Ir<sub>4</sub>Cu<sub>3</sub>Ge<sub>2</sub> [P-3m1, trigonal] by rVV10 → theoretical energy band gap 0.00 eV
BiCd<sub>2</sub>Ag<sub>3</sub>O<sub>6</sub> [C2/m, monoclinic], -2% biaxial strain in the (010) plane by HSE12 → volume per atom 15.3 Å3/atom
Ni<sub>5</sub>Hf [Cmmm, orthorhombic], +1.5% biaxial strain in the (100) plane by PET-OMAD-S (machine-learned potential) → lowest q = 0 optical phonon frequency ν<sub>opt</sub> (minus sign if imaginary) 127.8 cm^-1
Au<sub>7</sub>Mn [I4/mmm, tetragonal] by r²SCAN-L → volume per atom 17.8 Å3/atom
BaNi3Ag2 [P6/mmm] by MACE-MPA-0 (machine-learned potential) → G<sub>H</sub> 32.37 GPa, Young's modulus (Voigt–Reuss–Hill average) 85.03 GPa, elastic stiffness coefficient c<sub>11</sub> 108.0 GPa, elastic stiffness coefficient c<sub>12</sub> 55.52 GPa, elastic stiffness coefficient c<sub>13</sub> 52.46 GPa, elastic stiffness coefficient c<sub>33</sub> 154.6 GPa
Al3Cu2 [I4/mmm], at 4 GPa by r²SCAN+rVV10 → volume per atom 13.4 Å3/atom
MnAgO<sub>2</sub> [C2/m, monoclinic], +1% biaxial strain in the (100) plane by DFT (LDA) (remark: not the ground state) → density of states within about 0.2 eV of the Fermi energy 0.257 states/eV per atom, average band velocity magnitude at E<sub>F</sub> 2.037 10⁵ m/s, spin polarisation near the Fermi level 4.56 %, largest local spin magnetic moment μ<sub>spin</sub> 3.536 μ_B
Ga<sub>2</sub>AgLiTe<sub>4</sub> [I-4, tetragonal] by HSE06@PBE → theoretical energy band gap 1.84 eV
AlGaBaSe<sub>4</sub> [P4/nbm, tetragonal] by rev-vdW-DF2 → electron effective mass m* 0.31 m_e
SrZrO2S [P4mm] by TASK → harmonic average of the effective mass of holes over crystal directions 1.108 m_e
ordered GaP<sub>0.2</sub>Sb<sub>0.8</sub> [Cm, monoclinic] by PET-OMAD-S (machine-learned potential) → G<sub>H</sub> 29.06 GPa, Young's modulus (Voigt–Reuss–Hill average) 73.68 GPa, VRH Poisson's ratio 0.268, Vickers hardness (empirical model) 4.388 GPa, v<sub>L</sub> (polycrystal) 4.113 km s⁻¹, polycrystalline shear wave velocity 2.315 km s⁻¹
CoSc<sub>3</sub> [P6<sub>3</sub>/mmc, hexagonal] by r²SCAN+rVV10 → theoretical energy band gap 0.00 eV